Computed values

formula, symmetry, system, method, remark, result, measured
trigonal Rh2MoTi3, P-3m1, "rhodium-site ruthenium (next to 8 Ti), site fraction 1/12", HSE06, -, substitution energy E_sub 0.1 eV, -
Sc2MnS4, C2/m, "Fe substituting for Mn, 1 in 4", PBEsol+DMFT, -, maximum dynamically screened moment of a d shell in the paramagnetic state 4.719 Bohr magnetons; instantaneous d-shell moment (maximum over sites) 4.750 Bohr magnetons, -
hexagonal ScS, P63/mmc, "(11-20) face, 7.2-Å-thick slab", BEEF-vdW, -, electronic density of states near the Fermi level (within about 0.4 eV) 0.751 states/eV per atom, -
hexagonal SnNi2Zr, P63/mmc, -, HSEsol, -, calculated band-gap energy 0.0 eV, "SnNi2Zr (Heusler, Fm-3m): band gap 0 eV (a metal, no gap)"
tetragonal MnTa2, I4/mmm, "(001) face, 19.3-Å-thick slab", HSE06, -, electronic density of states near the Fermi level (within about 0.2 eV) 0.424 states/eV per atom, -
monoclinic ordered Ge0.125Si0.875, C2/m, -, HSEsol, -, electronic density of states near the Fermi level (within about 0.4 eV) 0.369 states/eV per atom, -
Heusler AlNi2Sc, -, "nickel-site cobalt, site fraction 1/16", HSE06, -, electronic density of states near the Fermi level (within about 0.4 eV) 0.478 states/eV per atom, -
chalcopyrite AlCuS2, -, "aluminum-site antimony, site fraction 1/8", r2SCAN, -, substitution energy E_sub 4.0 eV, -
monoclinic In2Ag3Ca2, C2/m, "(100) face, 10.2-Å-thick slab", PBEsol, -, calculated band-gap energy 0.0 eV, -
trigonal SnCs2Cl6, P-3m1, "(10-10) face, 18.7-Å-thick slab", vdW-DF2, -, calculated band-gap energy 2.7 eV, "bulk SnCs2Cl6 (vacancy-ordered double perovskite, Fm-3m): band gap 3.9 eV"
orthorhombic SnYSe2O, Cmme, "yttrium-site zirconium, site fraction 1/6", r²SCAN+D3(BJ), -, electronic density of states near the Fermi level (within about 0.4 eV) 0.135 states/eV per atom, -
tetragonal zircon VBiO4, -, "bismuth-site cobalt, doped with 25% cobalt", HSE06, doubtful: the result may have an error that comes from the set-up or the analysis, ⟨d⟩ from the doped site to its 8 NNs 2.447 Å, -
ordered ZrSe1.5Te0.5, -, "neutral missing zirconium atom (next to 4 Se and 2 Te) in a sheet, 24-atom cell, chemical potentials of the pure elements", PET-OMat-S (machine-learned potential), -, E_form 4.9 eV, -
tetragonal AlAgRuTi, I-4m2, -, PET-OMAD-S (machine-learned potential), -, volume per atom 15 Å^3/atom, -
tetragonal CuAu5Mn, P4/mmm, "neutral copper-on-gold antisite (11-fold site), 28-atom cell, chemical potentials of the pure elements", PBEsol, -, E_form 0.4 eV, -
orthorhombic InCu3Au, Imma, "(001) face, 19.1-Å-thick slab", LDA, -, calculated band-gap energy 0.0 eV, -